ordered SrZnSn<sub>0.5</sub>Si<sub>0.5</sub> (space group P-6m2) by DFT (r2SCAN) → interband ε2 (3 eV) 11, interband ε2 (5 eV) 6.7
LuScO2 (space group R-3m) by DFT (r2SCAN) → interband ε2 (3 eV) 1.2, interband ε2 (5 eV) 1.7
IrBi₂ (space group P2₁/c, #14) by r2SCAN+rVV10 → interband ε2 (0.5 eV) 14, interband ε2 (0.75 eV) 29, interband ε2 (1 eV) 33, interband ε2 (1.25 eV) 30, interband ε2 (1.5 eV) 26, interband ε2 (2 eV) 24
BiY<sub>4</sub>TeSe<sub>2</sub> (space group P2/m) by r2SCAN+rVV10 → interband ε2 (3 eV) 7.3, interband ε2 (5 eV) 8.0
Sc-Mg-Zn compound Sc<sub>6</sub>MgZn<sub>5</sub> (space group Immm) by DFT (r2SCAN) → interband ε2 (0.5 eV) 14, interband ε2 (0.75 eV) 4.3, interband ε2 (1 eV) 11, interband ε2 (1.25 eV) 21, interband ε2 (1.5 eV) 21, interband ε2 (2 eV) 17
Zr-Pd-Cu compound Zr<sub>2</sub>Pd<sub>2</sub>Cu (space group P4/mbm) by DFT (r2SCAN) → interband ε2 (3 eV) 18, interband ε2 (5 eV) 9.5
TaW3 (space group R-3m) by DFT (r2SCAN) → interband ε2 (3 eV) 20, interband ε2 (5 eV) 18
Y-Au-Sn compound YAu<sub>2</sub>Sn (space group P6<sub>3</sub>/mmc) by DFT (r2SCAN) → interband ε2 (0.5 eV) 84, interband ε2 (0.75 eV) 49, interband ε2 (1 eV) 26, interband ε2 (1.25 eV) 15, interband ε2 (1.5 eV) 12, interband ε2 (2 eV) 22
Rh-Ir-Ga compound RhIrGa<sub>2</sub> (space group P4/mmm) by DFT (r2SCAN) → interband ε2 (3 eV) 13, interband ε2 (5 eV) 5.7
Pd-Au-Sn compound Pd<sub>5</sub>Au<sub>2</sub>Sn (space group I4/mmm) by DFT (r2SCAN) → interband ε2 (3 eV) 10, interband ε2 (5 eV) 5.4
CaAuSb (calcium gold antimonide) (space group P6<sub>3</sub>/mmc) by DFT (r2SCAN) → interband ε2 (0.5 eV) 12, interband ε2 (0.75 eV) 10, interband ε2 (1 eV) 7.5, interband ε2 (1.25 eV) 6.3, interband ε2 (1.5 eV) 6.8, interband ε2 (2 eV) 23
SrMg<sub>2</sub>Ir<sub>2</sub>B (strontium magnesium iridium boride) (space group P4/mmm) by DFT (r2SCAN) → interband ε2 (3 eV) 11, interband ε2 (5 eV) 4.2
BaMg<sub>5</sub>Ge<sub>2</sub> (barium magnesium germanide) (space group Immm) by DFT (r2SCAN) → interband ε2 (3 eV) 19, interband ε2 (5 eV) 3.8
Fe<sub>2</sub>AlB<sub>2</sub> (iron aluminum boride) (space group P4/mbm) by DFT (r2SCAN) → interband ε2 (0.5 eV) 21, interband ε2 (0.75 eV) 20, interband ε2 (1 eV) 21, interband ε2 (1.25 eV) 17, interband ε2 (1.5 eV) 21, interband ε2 (2 eV) 19
MgAg8In2 (space group C2/m) by DFT (r2SCAN) → interband ε2 (0.5 eV) 85, interband ε2 (0.75 eV) 45, interband ε2 (1 eV) 27, interband ε2 (1.25 eV) 17, interband ε2 (1.5 eV) 13, interband ε2 (2 eV) 12
Ca-Mg-Pt-Sn compound CaMgPtSn (space group Cmc2<sub>1</sub>) by DFT (r2SCAN) → interband ε2 (3 eV) 14, interband ε2 (5 eV) 4.5